Relaxed structures from a DFT study of Sb substituting for Si at the coincidence interface of C54 TiSi2(001) with Ti-terminated TiN(111)

They can include metastable forms and reference structures, such as a clean host or a free molecule. Learned potentials proposed many of the starting structures, and made any amorphous part.

A slab (N57SbSi83Ti118, net moment 9.8 μB), relaxed in r2SCAN with the first 59 atoms held:
259
Lattice="11.873 4.1324 0 2.3153 12.3972 0 0 0 33.44" pbc="T T F"
N 5.993 2.881 12.629
N 10.833 10.036 12.637
N 9.554 12.662 12.638
N 11.152 15.067 12.637
N 1.489 0.721 12.671
N 3.136 3.07 12.661
N 10.489 5.062 12.72
N 7.623 5.269 12.656
N 4.684 5.479 12.679
N 1.853 5.725 12.714
N 12.097 7.457 12.729
N 9.222 7.666 12.7
N 6.315 7.886 12.724
N 3.45 8.088 12.681
N 7.937 10.29 12.687
N 5.061 10.464 12.736
N 2.166 10.709 12.698
N 12.441 12.46 12.67
N 6.671 12.865 12.661
Ti 6.109 4.567 13.722
Ti 10.93 11.698 13.731
Ti 4.564 2.109 13.843
Ti 7.717 6.919 13.849
Ti 9.324 9.356 13.83
Ti 5.141 12.143 13.834
Ti 1.655 2.391 13.873
Ti 8.968 4.285 13.901
Ti 3.227 4.673 13.916
Ti 4.81 7.104 13.888
Ti 1.941 7.447 13.91
Ti 12.232 9.164 13.885
Ti 3.497 9.743 13.884
Ti 8.077 11.992 13.892
Ti 2.341 12.381 13.874
Ti 12.467 14.15 13.855
Ti 9.672 14.332 13.866
Ti 10.572 6.721 13.986
Ti 6.492 9.552 13.988
Si 6.182 6.657 16.047
Si 10.833 9.557 16.049
Si 13.532 13.508 16.039
Si 8.488 13.602 16.032
Si 1.203 1.204 16.094
Si 3.486 2.709 16.054
Si 8.522 5.519 16.061
Si 8.543 10.79 16.062
Si 3.856 11.013 16.078
Si 10.798 15.091 16.07
Ti 6.071 3.892 16.218
Si 3.765 5.577 16.19
Si 1.316 6.602 16.196
Ti 10.915 12.4 16.217
Ti 1.279 3.96 16.28
Ti 10.782 3.991 16.3
Ti 3.899 8.213 16.301
Ti 8.494 8.15 16.286
Ti 6.212 12.269 16.264
Si 6.184 9.599 16.443
Si 10.831 6.714 16.457
Ti 4.488 2.155 6.504
Ti 1.608 2.373 6.51
Ti 8.991 4.333 6.507
Ti 6.106 4.551 6.503
Ti 3.222 4.767 6.507
Ti 10.603 6.722 6.513
Ti 7.722 6.941 6.51
Ti 4.84 7.161 6.512
Ti 1.958 7.377 6.51
Ti 12.215 9.114 6.511
Ti 9.335 9.328 6.511
Ti 6.455 9.549 6.514
Ti 3.575 9.77 6.515
Ti 10.95 11.723 6.502
Ti 8.069 11.939 6.505
Ti 5.189 12.158 6.512
Ti 2.312 12.38 6.511
Ti 12.569 14.12 6.505
Ti 9.687 14.336 6.499
N 2.988 1.429 7.669
N 7.487 3.607 7.662
N 4.602 3.824 7.663
N 1.723 4.041 7.671
N 11.983 5.781 7.675
N 9.105 5.998 7.674
N 6.219 6.217 7.67
N 3.337 6.436 7.67
N 10.717 8.386 7.674
N 7.835 8.604 7.674
N 4.955 8.823 7.676
N 2.077 9.044 7.673
N 12.332 10.782 7.669
N 9.449 10.995 7.667
N 6.569 11.213 7.671
N 3.691 11.435 7.677
N 11.066 13.393 7.661
N 8.183 13.608 7.662
N 12.685 15.787 7.67
Ti 1.488 0.704 8.904
Ti 5.985 2.88 8.884
Ti 3.102 3.097 8.897
Ti 10.485 5.057 8.91
Ti 7.602 5.276 8.893
Ti 4.717 5.49 8.892
Ti 1.841 5.707 8.904
Ti 12.099 7.447 8.909
Ti 9.216 7.665 8.908
Ti 6.334 7.882 8.91
Ti 3.455 8.1 8.91
Ti 10.832 10.054 8.895
Ti 7.947 10.27 8.903
Ti 5.069 10.488 8.909
Ti 2.19 10.711 8.903
Ti 12.447 12.45 8.89
Ti 9.564 12.664 8.885
Ti 6.682 12.879 8.895
Ti 11.184 15.062 8.893
N 4.486 2.15 10.164
N 1.604 2.374 10.187
N 8.989 4.336 10.173
N 6.1 4.553 10.16
N 3.214 4.766 10.177
N 10.604 6.72 10.19
N 7.723 6.94 10.186
N 4.831 7.161 10.185
N 1.955 7.378 10.178
N 12.216 9.111 10.184
N 9.331 9.321 10.183
N 6.448 9.542 10.195
N 3.571 9.765 10.191
N 10.947 11.72 10.165
N 8.058 11.936 10.171
N 5.184 12.152 10.183
N 12.565 14.125 10.172
N 9.678 14.332 10.156
N 14.18 16.515 10.19
Ti 7.493 3.609 11.425
Ti 4.593 3.827 11.432
Ti 6.208 6.224 11.443
Ti 12.336 10.777 11.444
Ti 9.438 10.984 11.431
Ti 11.062 13.397 11.428
Ti 8.186 13.605 11.437
Ti 2.983 1.427 11.451
Ti 1.724 4.044 11.482
Ti 11.985 5.787 11.489
Ti 9.107 5.997 11.475
Ti 3.337 6.426 11.472
Ti 10.723 8.378 11.472
Ti 7.82 8.6 11.484
Ti 4.952 8.828 11.498
Ti 2.057 9.044 11.457
Ti 6.563 11.204 11.478
Ti 3.681 11.436 11.461
Ti 12.684 15.79 11.473
Ti 4.929 1.938 18.233
Ti 12.069 14.342 18.243
Si 7.369 3.337 18.298
Si 2.59 3.355 18.334
Si 4.873 4.683 18.306
Ti 7.313 6.072 18.319
Si 2.542 8.799 18.339
Ti 9.695 10.211 18.32
Si 2.577 11.588 18.325
Si 12.121 11.606 18.311
Si 9.62 12.948 18.298
Si 4.856 12.963 18.3
Si 9.64 4.717 18.389
Ti 2.561 6.075 18.386
Ti 12.09 6.056 18.426
Si 4.995 7.459 18.396
Si 9.687 7.472 18.432
Si 7.317 8.814 18.421
Si 12.013 8.818 18.395
Ti 4.903 10.232 18.403
Si 7.36 11.56 18.361
Si 4.998 3.316 20.432
Si 7.247 12.958 20.445
Si 0.162 0.519 20.513
Ti 2.575 1.942 20.47
Si 2.532 4.681 20.487
Si 7.278 4.662 20.47
Ti 4.944 6.05 20.481
Ti 9.69 6.065 20.532
Si 7.343 7.446 20.501
Si 2.581 7.471 20.492
Si 12.081 7.481 20.513
Si 4.909 8.81 20.49
Si 9.66 8.839 20.521
Ti 2.542 10.208 20.483
Ti 7.311 10.217 20.516
Ti 12.055 10.235 20.493
Si 4.957 11.632 20.495
Si 9.734 11.623 20.476
Si 11.999 12.964 20.456
Ti 9.662 14.339 20.465
Si 12.07 15.716 20.467
Si 1.358 2.612 22.595
Si 6.112 2.628 22.594
Ti 3.763 3.995 22.588
Ti 8.518 4.008 22.603
Si 1.403 5.408 22.604
Si 6.17 5.392 22.613
Si 10.931 5.379 22.642
Si 3.726 6.749 22.576
Si 8.466 6.77 22.627
Ti 6.116 8.139 22.604
Si 3.767 9.526 22.583
Si 8.531 9.534 22.635
Si 6.072 10.9 22.61
Ti 3.724 12.267 22.62
Ti 8.474 12.276 22.599
Ti 13.234 12.295 22.618
Si 6.135 13.666 22.591
Si 10.887 13.65 22.63
Si 13.179 15.011 22.64
Ti 10.887 8.152 22.652
Si 10.826 10.884 22.655
Si 1.419 1.266 24.734
Si 3.714 2.624 24.728
Ti 1.392 3.985 24.722
Si 3.733 5.419 24.703
Si 8.48 5.421 24.725
Si 1.339 6.723 24.709
Si 6.052 6.769 24.737
Ti 3.732 8.131 24.696
Si 6.139 9.532 24.722
Si 3.749 10.852 24.715
Si 8.497 10.886 24.744
Si 8.5 13.67 24.716
Si 10.821 15.023 24.742
Ti 6.106 4.011 24.796
Ti 10.882 4.011 24.814
Si 10.835 6.733 24.776
Ti 8.5 8.144 24.79
Si 10.949 9.529 24.836
Ti 6.121 12.283 24.767
Si 13.3 13.644 24.826
Ti 10.882 12.274 24.856
Ti 4.928 1.96 26.833
Ti 2.472 6.054 26.84
Si 7.157 8.838 26.835
Si 2.717 11.432 26.835
Si 4.79 12.968 26.839
Si 2.575 3.261 26.905
Si 7.478 3.315 26.864
Si 4.729 4.764 26.85
Si 9.482 4.899 26.871
Ti 12.037 5.946 26.879
Ti 7.221 6.109 26.852
Si 4.894 7.475 26.874
Si 9.861 7.481 26.93
Ti 9.649 10.138 26.889
Ti 4.969 10.221 26.88
Si 7.396 11.488 26.867
Si 9.454 13.038 26.882
Ti 12.113 14.531 26.869
Si 2.717 8.733 26.966
Si 12.26 8.529 27.061
Sb 11.801 11.883 27.665

A slab (N57SbSi83Ti118, net moment 9.8 μB), relaxed in r2SCAN with the first 59 atoms held:
259
Lattice="11.873 4.1324 0 2.3153 12.3972 0 0 0 33.44" pbc="T T F"
N 5.993 2.881 12.629
N 10.833 10.036 12.637
N 9.554 12.662 12.638
N 11.152 15.067 12.637
N 1.489 0.721 12.671
N 3.136 3.07 12.661
N 10.489 5.062 12.72
N 7.623 5.269 12.656
N 4.684 5.479 12.679
N 1.853 5.725 12.714
N 12.097 7.457 12.729
N 9.222 7.666 12.7
N 6.315 7.886 12.724
N 3.45 8.088 12.681
N 7.937 10.29 12.687
N 5.061 10.464 12.736
N 2.166 10.709 12.698
N 12.441 12.46 12.67
N 6.671 12.865 12.661
Ti 6.109 4.567 13.722
Ti 10.93 11.698 13.731
Ti 4.564 2.109 13.843
Ti 7.717 6.919 13.849
Ti 9.324 9.356 13.83
Ti 5.141 12.143 13.834
Ti 1.655 2.391 13.873
Ti 8.968 4.285 13.901
Ti 3.227 4.673 13.916
Ti 4.81 7.104 13.888
Ti 1.941 7.447 13.91
Ti 12.232 9.164 13.885
Ti 3.497 9.743 13.884
Ti 8.077 11.992 13.892
Ti 2.341 12.381 13.874
Ti 12.467 14.15 13.855
Ti 9.672 14.332 13.866
Ti 10.572 6.721 13.986
Ti 6.492 9.552 13.988
Si 6.182 6.657 16.047
Si 10.833 9.557 16.049
Si 13.532 13.508 16.039
Si 8.488 13.602 16.032
Si 1.203 1.204 16.094
Si 3.486 2.709 16.054
Si 8.522 5.519 16.061
Si 8.543 10.79 16.062
Si 3.856 11.013 16.078
Si 10.798 15.091 16.07
Ti 6.071 3.892 16.218
Si 3.765 5.577 16.19
Si 1.316 6.602 16.196
Ti 10.915 12.4 16.217
Ti 1.279 3.96 16.28
Ti 10.782 3.991 16.3
Ti 3.899 8.213 16.301
Ti 8.494 8.15 16.286
Ti 6.212 12.269 16.264
Si 6.184 9.599 16.443
Si 10.831 6.714 16.457
Ti 4.488 2.155 6.504
Ti 1.608 2.373 6.51
Ti 8.991 4.333 6.507
Ti 6.106 4.551 6.503
Ti 3.222 4.767 6.507
Ti 10.603 6.722 6.513
Ti 7.722 6.941 6.51
Ti 4.84 7.161 6.512
Ti 1.958 7.377 6.51
Ti 12.215 9.114 6.511
Ti 9.335 9.328 6.511
Ti 6.455 9.548 6.514
Ti 3.575 9.77 6.515
Ti 10.95 11.723 6.502
Ti 8.069 11.939 6.505
Ti 5.189 12.158 6.512
Ti 2.312 12.38 6.511
Ti 12.569 14.12 6.505
Ti 9.687 14.336 6.499
N 2.988 1.429 7.669
N 7.487 3.607 7.662
N 4.602 3.824 7.662
N 1.723 4.041 7.671
N 11.983 5.781 7.675
N 9.105 5.998 7.674
N 6.219 6.217 7.67
N 3.337 6.436 7.67
N 10.717 8.386 7.674
N 7.835 8.604 7.674
N 4.955 8.823 7.676
N 2.077 9.044 7.673
N 12.332 10.782 7.669
N 9.449 10.995 7.667
N 6.569 11.213 7.671
N 3.691 11.435 7.677
N 11.066 13.393 7.661
N 8.183 13.608 7.662
N 12.685 15.787 7.67
Ti 1.488 0.704 8.904
Ti 5.984 2.88 8.884
Ti 3.102 3.097 8.897
Ti 10.485 5.057 8.91
Ti 7.602 5.276 8.893
Ti 4.717 5.49 8.892
Ti 1.841 5.707 8.904
Ti 12.099 7.447 8.909
Ti 9.216 7.665 8.908
Ti 6.334 7.882 8.91
Ti 3.455 8.1 8.91
Ti 10.832 10.054 8.895
Ti 7.947 10.27 8.903
Ti 5.069 10.488 8.909
Ti 2.19 10.711 8.903
Ti 12.447 12.45 8.89
Ti 9.564 12.664 8.885
Ti 6.682 12.879 8.895
Ti 11.183 15.062 8.893
N 4.486 2.15 10.164
N 1.604 2.374 10.187
N 8.989 4.336 10.173
N 6.1 4.553 10.16
N 3.214 4.766 10.177
N 10.604 6.72 10.19
N 7.723 6.94 10.186
N 4.831 7.16 10.185
N 1.955 7.378 10.178
N 12.216 9.111 10.184
N 9.331 9.321 10.183
N 6.448 9.542 10.194
N 3.57 9.765 10.191
N 10.947 11.72 10.165
N 8.058 11.936 10.171
N 5.184 12.153 10.183
N 12.565 14.125 10.172
N 9.678 14.332 10.156
N 14.18 16.515 10.19
Ti 7.493 3.609 11.425
Ti 4.593 3.827 11.432
Ti 6.208 6.224 11.443
Ti 12.336 10.777 11.444
Ti 9.438 10.984 11.431
Ti 11.062 13.397 11.428
Ti 8.186 13.605 11.437
Ti 2.983 1.427 11.451
Ti 1.724 4.044 11.482
Ti 11.985 5.788 11.489
Ti 9.107 5.997 11.475
Ti 3.337 6.426 11.472
Ti 10.722 8.378 11.472
Ti 7.82 8.6 11.484
Ti 4.952 8.828 11.498
Ti 2.057 9.044 11.457
Ti 6.563 11.204 11.478
Ti 3.681 11.436 11.461
Ti 12.684 15.79 11.474
Ti 4.928 1.941 18.237
Ti 12.067 14.342 18.235
Si 7.365 3.344 18.291
Si 2.589 3.354 18.34
Si 4.876 4.691 18.308
Ti 7.313 6.076 18.317
Si 2.538 8.796 18.346
Ti 9.695 10.211 18.308
Si 2.579 11.584 18.332
Si 12.122 11.604 18.308
Si 9.619 12.95 18.286
Si 4.854 12.957 18.309
Si 9.637 4.718 18.38
Ti 2.56 6.076 18.394
Ti 12.089 6.05 18.424
Si 4.996 7.462 18.408
Si 9.683 7.473 18.423
Si 7.316 8.817 18.423
Si 12.011 8.816 18.39
Ti 4.903 10.229 18.415
Si 7.356 11.56 18.36
Si 4.981 3.323 20.438
Si 7.237 12.96 20.444
Si 12.005 12.966 20.441
Ti 9.655 14.339 20.438
Si 12.07 15.715 20.449
Si 0.166 0.518 20.517
Ti 2.572 1.941 20.482
Si 2.536 4.678 20.505
Si 7.27 4.664 20.456
Ti 4.928 6.056 20.498
Ti 9.694 6.064 20.513
Si 7.326 7.447 20.506
Si 2.6 7.468 20.513
Si 12.093 7.476 20.501
Si 4.897 8.806 20.523
Si 9.659 8.843 20.493
Ti 2.554 10.201 20.503
Ti 7.297 10.223 20.519
Ti 12.063 10.231 20.485
Si 4.961 11.627 20.521
Si 9.721 11.624 20.45
Si 1.354 2.634 22.608
Si 6.11 2.611 22.559
Ti 3.779 4.012 22.624
Ti 8.512 4 22.585
Si 1.412 5.401 22.61
Si 6.168 5.409 22.602
Si 10.926 5.392 22.633
Si 8.479 6.749 22.597
Ti 10.868 8.143 22.603
Ti 6.126 8.157 22.645
Si 8.525 9.527 22.595
Si 10.827 10.903 22.593
Ti 3.713 12.272 22.637
Ti 8.473 12.27 22.581
Ti 13.226 12.282 22.608
Si 6.123 13.646 22.615
Si 10.883 13.669 22.58
Si 13.178 15.028 22.613
Si 3.716 6.753 22.662
Si 3.769 9.515 22.666
Si 6.055 10.88 22.662
Si 1.354 1.302 24.731
Ti 6.143 3.976 24.705
Si 8.489 5.416 24.713
Si 1.386 6.745 24.734
Si 6.094 6.711 24.725
Si 10.803 6.772 24.744
Ti 8.486 8.136 24.709
Si 10.897 9.534 24.715
Si 8.501 10.867 24.704
Si 8.489 13.662 24.705
Si 13.254 13.668 24.727
Si 10.779 15.02 24.723
Si 3.711 2.607 24.75
Ti 1.381 4.014 24.767
Ti 10.86 4.011 24.809
Si 3.833 5.39 24.819
Si 3.708 10.89 24.772
Ti 6.077 12.286 24.814
Ti 10.878 12.283 24.762
Ti 3.764 8.135 24.869
Si 6.185 9.516 24.854
Si 11.93 8.839 26.83
Si 7.478 11.434 26.834
Si 9.528 12.977 26.82
Ti 11.986 14.349 26.833
Ti 4.905 1.813 26.852
Si 7.31 3.256 26.898
Si 2.726 3.352 26.91
Si 9.477 4.753 26.853
Ti 2.545 6.003 26.882
Ti 7.229 6.051 26.853
Ti 11.977 6.12 26.862
Si 9.658 7.486 26.88
Si 2.321 8.887 26.894
Ti 9.732 10.231 26.867
Ti 5 10.413 26.895
Si 12.157 11.467 26.862
Si 2.671 11.582 26.884
Si 4.673 13.173 26.874
Si 5.119 4.402 27.034
Si 7.484 8.732 26.985
Sb 4.684 7.758 27.675

A slab (N57SbSi83Ti118, net moment 8.7 μB), relaxed in r2SCAN with the first 59 atoms held:
259
Lattice="11.873 4.1324 0 2.3153 12.3972 0 0 0 33.44" pbc="T T F"
N 5.993 2.881 12.629
N 10.833 10.036 12.637
N 9.554 12.662 12.638
N 11.152 15.067 12.637
N 1.489 0.721 12.671
N 3.136 3.07 12.661
N 10.489 5.062 12.72
N 7.623 5.269 12.656
N 4.684 5.479 12.679
N 1.853 5.725 12.714
N 12.097 7.457 12.729
N 9.222 7.666 12.7
N 6.315 7.886 12.724
N 3.45 8.088 12.681
N 7.937 10.29 12.687
N 5.061 10.464 12.736
N 2.166 10.709 12.698
N 12.441 12.46 12.67
N 6.671 12.865 12.661
Ti 6.109 4.567 13.722
Ti 10.93 11.698 13.731
Ti 4.564 2.109 13.843
Ti 7.717 6.919 13.849
Ti 9.324 9.356 13.83
Ti 5.141 12.143 13.834
Ti 1.655 2.391 13.873
Ti 8.968 4.285 13.901
Ti 3.227 4.673 13.916
Ti 4.81 7.104 13.888
Ti 1.941 7.447 13.91
Ti 12.232 9.164 13.885
Ti 3.497 9.743 13.884
Ti 8.077 11.992 13.892
Ti 2.341 12.381 13.874
Ti 12.467 14.15 13.855
Ti 9.672 14.332 13.866
Ti 10.572 6.721 13.986
Ti 6.492 9.552 13.988
Si 6.182 6.657 16.047
Si 10.833 9.557 16.049
Si 13.532 13.508 16.039
Si 8.488 13.602 16.032
Si 1.203 1.204 16.094
Si 3.486 2.709 16.054
Si 8.522 5.519 16.061
Si 8.543 10.79 16.062
Si 3.856 11.013 16.078
Si 10.798 15.091 16.07
Ti 6.071 3.892 16.218
Si 3.765 5.577 16.19
Si 1.316 6.602 16.196
Ti 10.915 12.4 16.217
Ti 1.279 3.96 16.28
Ti 10.782 3.991 16.3
Ti 3.899 8.213 16.301
Ti 8.494 8.15 16.286
Ti 6.212 12.269 16.264
Si 6.184 9.599 16.443
Si 10.831 6.714 16.457
Sb 3.075 2.663 4.303
Ti 4.511 2.152 6.532
Ti 1.584 2.373 6.539
Ti 8.987 4.335 6.51
Ti 6.106 4.547 6.494
Ti 3.222 4.758 6.491
Ti 10.597 6.722 6.52
Ti 7.723 6.941 6.506
Ti 4.84 7.162 6.509
Ti 1.958 7.378 6.506
Ti 12.214 9.11 6.502
Ti 9.334 9.329 6.508
Ti 6.451 9.554 6.511
Ti 3.579 9.775 6.515
Ti 10.952 11.72 6.502
Ti 8.074 11.94 6.503
Ti 5.19 12.186 6.479
Ti 12.57 14.117 6.501
Ti 9.694 14.335 6.505
Ti 14.179 16.512 6.507
N 2.988 1.431 7.681
N 7.486 3.608 7.666
N 4.603 3.831 7.658
N 1.723 4.049 7.665
N 11.958 5.768 7.688
N 9.102 5.998 7.679
N 6.219 6.214 7.665
N 3.338 6.444 7.662
N 10.716 8.388 7.676
N 7.833 8.605 7.67
N 4.954 8.825 7.675
N 2.08 9.044 7.67
N 12.333 10.778 7.666
N 9.45 10.995 7.668
N 6.565 11.219 7.66
N 3.696 11.441 7.667
N 11.069 13.39 7.664
N 8.207 13.591 7.676
N 12.684 15.787 7.67
Ti 1.481 0.698 8.908
Ti 5.984 2.879 8.889
Ti 3.102 3.101 8.896
Ti 10.483 5.056 8.913
Ti 7.597 5.276 8.893
Ti 4.714 5.491 8.889
Ti 1.845 5.706 8.9
Ti 12.099 7.447 8.915
Ti 9.214 7.667 8.909
Ti 6.334 7.884 8.908
Ti 3.456 8.097 8.907
Ti 10.835 10.052 8.894
Ti 7.946 10.268 8.899
Ti 5.07 10.493 8.902
Ti 2.189 10.711 8.899
Ti 12.451 12.451 8.89
Ti 9.567 12.664 8.887
Ti 6.688 12.872 8.9
Ti 11.184 15.059 8.895
N 4.486 2.15 10.165
N 1.603 2.374 10.189
N 8.985 4.335 10.175
N 6.098 4.553 10.16
N 3.215 4.768 10.177
N 10.601 6.72 10.192
N 7.721 6.94 10.185
N 4.831 7.162 10.184
N 1.956 7.378 10.178
N 12.218 9.11 10.184
N 9.33 9.321 10.182
N 6.447 9.543 10.192
N 3.572 9.766 10.188
N 10.951 11.718 10.167
N 8.06 11.935 10.172
N 5.184 12.154 10.18
N 12.566 14.124 10.172
N 9.68 14.331 10.159
N 14.178 16.513 10.192
Ti 7.492 3.608 11.425
Ti 4.593 3.827 11.431
Ti 6.207 6.224 11.441
Ti 12.338 10.776 11.442
Ti 9.438 10.983 11.43
Ti 11.064 13.396 11.43
Ti 8.187 13.605 11.439
Ti 2.983 1.428 11.45
Ti 1.724 4.045 11.482
Ti 11.985 5.788 11.49
Ti 9.105 5.996 11.476
Ti 3.337 6.427 11.472
Ti 10.722 8.378 11.472
Ti 7.819 8.6 11.484
Ti 4.952 8.829 11.496
Ti 2.057 9.044 11.457
Ti 6.562 11.204 11.476
Ti 3.682 11.436 11.459
Ti 12.684 15.79 11.473
Ti 4.931 1.941 18.237
Ti 12.07 14.343 18.234
Si 7.368 3.344 18.293
Si 2.592 3.355 18.341
Si 4.873 4.687 18.314
Ti 7.312 6.074 18.32
Si 2.537 8.793 18.339
Ti 9.692 10.208 18.311
Si 2.578 11.59 18.325
Si 12.118 11.601 18.308
Si 9.621 12.948 18.289
Si 4.858 12.963 18.307
Si 9.641 4.725 18.38
Ti 2.557 6.072 18.39
Ti 12.092 6.056 18.426
Si 4.992 7.455 18.408
Si 9.685 7.472 18.428
Si 7.313 8.81 18.422
Si 12.009 8.814 18.394
Ti 4.901 10.229 18.409
Si 7.355 11.56 18.362
Si 4.991 3.32 20.444
Si 7.242 12.959 20.442
Si 12.003 12.967 20.433
Ti 9.648 14.342 20.444
Si 12.062 15.719 20.443
Si 0.166 0.522 20.513
Ti 2.57 1.945 20.483
Si 2.533 4.68 20.506
Si 7.269 4.664 20.472
Ti 4.937 6.051 20.506
Ti 9.688 6.067 20.523
Si 7.34 7.443 20.511
Si 2.592 7.471 20.495
Si 12.097 7.477 20.516
Si 4.908 8.807 20.51
Si 9.659 8.839 20.505
Ti 2.55 10.204 20.48
Ti 7.308 10.214 20.516
Ti 12.068 10.229 20.49
Si 4.953 11.632 20.504
Si 9.724 11.621 20.454
Si 1.366 2.639 22.65
Si 6.111 2.626 22.612
Ti 3.772 4.005 22.61
Ti 8.526 4.012 22.593
Si 1.413 5.387 22.64
Si 6.172 5.374 22.636
Si 10.936 5.407 22.618
Si 8.47 6.746 22.633
Si 3.7 6.759 22.616
Ti 6.118 8.124 22.63
Ti 10.874 8.14 22.625
Si 3.758 9.517 22.617
Si 8.516 9.51 22.629
Si 6.066 10.894 22.609
Si 10.821 10.874 22.583
Ti 3.724 12.287 22.632
Ti 8.478 12.276 22.588
Ti 13.217 12.276 22.595
Si 6.142 13.666 22.592
Si 10.876 13.675 22.563
Si 13.191 15.037 22.587
Ti 10.915 4.011 24.749
Si 8.511 5.371 24.743
Si 1.319 6.767 24.741
Si 6.129 9.548 24.723
Si 10.91 9.526 24.749
Si 3.699 10.873 24.726
Si 8.458 10.879 24.735
Ti 10.852 12.276 24.701
Si 8.518 13.658 24.73
Si 13.233 13.683 24.713
Si 10.789 15.025 24.725
Si 1.454 1.292 24.799
Si 3.699 2.563 24.758
Ti 1.443 4.019 24.841
Ti 6.082 3.999 24.825
Si 3.828 5.452 24.76
Si 6.092 6.719 24.786
Si 10.907 6.759 24.75
Ti 3.739 8.142 24.789
Ti 8.488 8.136 24.788
Ti 6.098 12.273 24.754
Si 3.766 4.01 26.702
Si 7.473 3.359 26.843
Si 9.65 4.717 26.844
Si 2.415 8.938 26.826
Si 7.118 8.887 26.838
Ti 4.893 10.193 26.84
Si 2.661 11.541 26.837
Si 7.344 11.498 26.847
Ti 5.01 1.811 26.888
Ti 12.022 5.983 26.893
Ti 2.52 6.209 26.886
Ti 7.423 6.171 26.885
Si 5.029 7.287 26.894
Si 9.808 7.399 26.853
Si 11.927 8.822 26.863
Ti 9.66 10.175 26.864
Si 12.039 11.62 26.86
Si 9.659 12.923 26.851
Si 4.866 13.038 26.901
Ti 12.021 14.368 26.855
